Calculated properties

reaction Si2Cl6* → 2 SiCl3* on Si-terminated C49-TiSi2(021) (axes a < c < b) by optB88-vdW//rev-vdW-DF2 (remark: not checked against measurements) → reaction energy at infinite separation of the adsorbed species -1.15 eV
the reaction CHC* → C2* + H* on Si-terminated NbSi2(10-12) by rev-vdW-DF2 (remark: not checked against measurements) → reaction energy at infinite separation of the adsorbed species 0.69 eV
the reaction Al(Me-amd)I* → Al(Me-amd)* + I* on Al/Rh-terminated RhAl(110), Me-amd: N,N'-dimethylacetamidinate by RPBE//rev-vdW-DF2 (remark: this method puts whole depositions too far uphill; a pose with a barely broken bond is lower) → reaction energy at infinite separation of the adsorbed species -0.42 eV
amorphous SiO₂ surface with an OH density of 4.1 nm⁻², reaction O-[C3H9Si]* + Ru(acac)2(CO)2 → O-Ru(acac)(CO)2* + [C3H9Si]acac (Ru(acac)2(CO)2 = bis(acetylacetonato)dicarbonylruthenium) at a full inhibitor layer of (dimethylamino)trimethylsilane (bound by SiMe3(NMe2) + H* → SiC3H9* + C2H7N; 2.8 per nm²), less one molecule per cell,, 1.45 nm² supercell by HSE06-D3(BJ)//r2SCAN+rVV10 (remark: not checked against measurements; one patch of a glass that a learned potential made; the slab has a lower form) → reaction energy before product desorption, relative to the separated reactants 1.63 eV, overall energy change of reaction from isolated reactants to isolated products 1.77 eV
amorphous SiOₓ with x = 1.75 (modelled as Si40O70), reaction Si-Si + H2O → Si-OH + H-Si of one molecule with one Si-Si bond, lowest found in a search over such bonds by rev-vdW-DF2 on r2SCAN+rVV10 geometries (remark: the same calculation in r2SCAN+rVV10 missed its lab check on reaction energies; the glass is a bond-switching model) → energy of the product minus that of the free molecule plus the empty glass -0.35 eV
surface reaction Al(CH₃CH(CH₂)CH₃)3F(ads) → Al(CH₃CH(CH₂)CH₃)2F(ads) + CH₃CH(CH₂)CH₃(ads) on aluminum-terminated Al₃Ti(110) by RPBE//rev-vdW-DF2 (remark: this method puts whole depositions too far uphill) → reaction energy at infinite separation of the adsorbed species -0.19 eV
bare TiN(100) slab, reaction AlMe3 → AlMe2* + Me* (AlMe3 = trimethylaluminium), 1.16 nm² supercell by r2SCAN+rVV10 (remark: not checked against measurements) → reaction energy before product desorption, relative to the separated reactants -0.98 eV
the reaction MoCl5* + SiI3* → MoCl4* + SiClI3* on Si-terminated Mo3Si(110) by RPBE//rev-vdW-DF2 (remark: this method puts whole depositions too far uphill) → reaction energy at infinite separation of the adsorbed species 0.02 eV
amorphous-phase Si₂N₂O, reaction Si-N + H2O → Si-OH + H-N of one molecule with one Si-N bond, for a single 1.87 Å bond selected for a low-lying final state, target Si attached to 1 O and 3 N, leaving N 3-fold coordinated by Si at 89° and 153° to the bond by r2SCAN+rVV10 (remark: this method missed its lab check on reaction energies; a learned potential made the glass) → energy of the product minus that of the free molecule plus the empty glass -1.98 eV
H-transfer step from adsorbed BHBr₂ to the W(110) surface, BHBr₂* → BBr₂* + H* by rev-vdW-DF2 (remark: not checked against measurements) → reaction energy at infinite separation of the adsorbed species 0.13 eV
reaction Hf(N(CH3)2)4* → Hf(CH3NCH2)(N(CH3)2)3* + H* on Hf/N-terminated HfN(100) by rev-vdW-DF2 (remark: this method puts whole depositions too far uphill; the program warned about an electronic state) → reaction energy at infinite separation of the adsorbed species -0.67 eV
hydroxylated monoclinic ZrO2(-111), with 4.5 bridging OH per nm², reaction Hf(OtBu)4 → Hf(OtBu)3* + OtBu* (Hf(OtBu)4 = tetrakis(tert-butoxo)hafnium), 1.33 nm² cell by r2SCAN+rVV10 (remark: not checked against measurements) → reaction energy before product desorption, relative to the separated reactants -1.94 eV
bare Ru(0001), reaction B2H6 → H* + B2H5* (dissociative adsorption), 1.01 nm² cell by RPBE//r2SCAN+rVV10 (remark: not checked against measurements; other bonds change too) → E(product) − E(separated reactants) -2.12 eV
B–H bond scission of BH* to B* + H* over Mo(111) by rev-vdW-DF2 (remark: not checked against measurements) → reaction energy at infinite separation of the adsorbed species 0.05 eV
amorphous SiOCN with 11% H (modelled as Si40O40N18C10H14), reaction Si-O + H2 → Si-H + H-O of one molecule with one Si-O bond, at one 1.67 Å bond picked for a low transition state, with the attacked Si bonded to 3 O and 1 C, and the leaving O to 2 Si at an angle of 158° to the bond by r2SCAN on r2SCAN+rVV10 geometries (remark: the same calculation in r2SCAN+rVV10 missed its lab check on reaction energies; the glass is a bond-switching model) → energy of the product minus that of the free molecule plus the empty glass 1.02 eV
O-transfer step from adsorbed CCHCHC(C)O to the Rh(211) surface, CCHCHC(C)O* → CCHCHCC* + O* by rev-vdW-DF2 (remark: not checked against measurements) → reaction energy at infinite separation of the adsorbed species 0.11 eV
hydrogen-passivated (2×1) reconstruction of the germanium (001) surface, outside the reaction site, reaction SiH2Cl* → SiH* + HCl(g) (elimination from an adsorbed fragment; the group's Cl leaves with one of its own H atoms) at the two atoms of one dimer (Ge-SiH2Cl and Ge-H), 2.56 nm² surface cell by HSE06-D3(BJ)//r2SCAN+rVV10 (remark: not checked against measurements) → energy change of reaction, final state = separated products 2.71 eV, ΔE_r to the adsorbed product state, prior to desorption 2.39 eV, ΔE_des of the gaseous product 0.33 eV
reaction Ni(dmap)* + O* → Ni(CH3N(CH2)CH2CH(CH3)O)* + OH* on Ni(111), dmap: 1-dimethylamino-2-propoxide by RPBE//rev-vdW-DF2 (remark: this method puts whole depositions too far uphill) → reaction energy at infinite separation of the adsorbed species 0.63 eV
reaction Co(Me-amd)2* → Co(Me-amd)* + Me-amd* on Si-terminated CoSi2(111), Me-amd: N,N'-dimethylacetamidinate by r2SCAN+rVV10//rev-vdW-DF2 (remark: this method puts whole depositions too far uphill; may be bound too weakly, as this method favours another spin) → reaction energy at infinite separation of the adsorbed species -1.19 eV
the reaction IrH(PF3)* → Ir(PF3)* + H* on Al/Ir-terminated IrAl(110) by RPBE//rev-vdW-DF2 (remark: this method puts whole depositions too far uphill) → reaction energy at infinite separation of the adsorbed species 0.16 eV
model native oxide of Mo: a-MoO₃, 4.1 OH nm⁻², reaction O-H* + MoOCl4 → O-MoCl4(OH)*, 1.46 nm² supercell by ωB97M-V//r2SCAN+rVV10 (remark: not checked against measurements; one patch of a glass that a learned potential made) → reaction energy before product desorption, relative to the separated reactants 0.20 eV
amorphous HfO₂ surface with an OH density of 6.7 nm⁻², reaction O-[C4H12NSi]* + Hf(NMe2)4 → O-Hf(NMe2)3* + [C4H12NSi]NMe2 (Hf(NMe2)4 = tetrakis(dimethylamido)hafnium) at a full inhibitor layer of bis(dimethylamino)dimethylsilane (bound by SiMe2(NMe2)2 + H* → SiC4H12N* + C2H7N; 1.7 per nm²), less one molecule per cell,, 1.19 nm² supercell by r2SCAN+rVV10 (remark: not checked against measurements; one patch of a glass that a learned potential made; other bonds change too) → reaction energy before product desorption, relative to the separated reactants -1.47 eV
amorphous WO3 with 4.1 OH per nm² (a model of tungsten's native oxide), reaction [C2H3O2]* + Ru(EtCp)2 → EtCp* + [C2H3O2]Ru(EtCp) (Ru(EtCp)2 = bis(ethylcyclopentadienyl)ruthenium) at a full inhibitor layer of acetic acid (bound by AcOH + OH* → C2H3O2* + H2O; 3.4 per nm²), 1.46 nm² cell by optB88-vdW//r2SCAN+rVV10 (remark: not checked against measurements; one patch of a glass that a learned potential made) → overall energy change of reaction from isolated reactants to isolated products 2.98 eV
amorphous TiO2 with 4.1 OH per nm², reaction [C2H3O2]* + MoO2Cl2 → Cl* + [C2H3O2]MoO2Cl* at a full inhibitor layer of acetic acid (bound by AcOH + OH* → C2H3O2* + H2O; 4.1 per nm²), less one molecule per cell,, 1.46 nm² cell by HSE06-D3(BJ)//r2SCAN+rVV10 (remark: not checked against measurements; one patch of a glass that a learned potential made) → reaction energy before product desorption, relative to the separated reactants -0.58 eV
borophosphosilicate glass with three B and two P to 14 Si (modelled as Si28B6P4O75), reaction P-O + H2O → P-OH + H-O of one molecule with one P-O bond, at one 1.57 Å bond picked for a low transition state, with the attacked P bonded to 4 O, and the leaving O to 1 P and 1 Si at an angle of 128° to the bond by rev-vdW-DF2 on r2SCAN+rVV10 geometries (remark: the same calculation in r2SCAN+rVV10 missed its lab check on reaction energies; the glass is a bond-switching model) → energy of the product minus that of the free molecule plus the empty glass -0.22 eV
Cl loss from SiCl₃CH₃* to give SiCl₂CH₃* and Cl* on the Si-terminated (210) facet of TiSi (axis convention b < c < a) by RPBE//rev-vdW-DF2 (remark: not checked against measurements) → reaction energy at infinite separation of the adsorbed species -0.88 eV
otherwise H-covered 4H-SiC(000-1) with bilayer steps, reaction SiH2(g) → SiH2* (addition to dangling bonds; the Si atom bridges the two sites) at an atom of a step's edge and the lower terrace's nearest (bare Si and bare C), 2.62 nm² cell by HSE06-D3(BJ)//r2SCAN+rVV10 (remark: not checked against measurements; a structure isn't fully relaxed) → E(product) − E(separated reactants) -5.71 eV
acetylacetonate dissociation into CH₃CCHC(CH₃)O and O on the Al/Sc-terminated (111) surface of Al₃Sc, acac: acetylacetonate by rev-vdW-DF2 (remark: not checked against measurements) → reaction energy at infinite separation of the adsorbed species -1.69 eV
bare Cu(111), reaction ethanedithiol → HS* + C2H4* + HS* (in which further bonds part too; ethanedithiol = 1,2-ethanedithiol), 0.88 nm² cell by RPBE//r2SCAN+rVV10 (remark: not checked against measurements; other bonds change too) → reaction energy before product desorption, relative to the separated reactants -0.36 eV
F-transfer step from adsorbed CCF₃ to the Ir(111) surface, CCF₃* → CCF₂* + F* by optB88-vdW//rev-vdW-DF2 (remark: not checked against measurements) → reaction energy at infinite separation of the adsorbed species 0.47 eV
bare β-Si3N4(10-10), etch step SOCl2(g) → Cl (on 1 Si) + SOCl (on 1 N), with the surface's N-Si parted (SOCl2 breaking its S-Cl bond), 1.32 nm² cell by r2SCAN+rVV10 (remark: not checked against measurements) → energy change on forming the product from the separated reactants -4.11 eV
otherwise H-covered Si(001)-2×1, with its top layer of Ge, reaction C(CH3)3* → H* + CH2C(CH3)2(g) (β-hydride elimination; the group's β H atom goes to the Ge atom that bore the alkyl) at the two atoms of one dimer (Ge-C(CH3)3 and Ge-H), 2.36 nm² cell by ωB97M-V//r2SCAN+rVV10 (remark: not checked against measurements) → energy change of reaction, final state = separated products 1.34 eV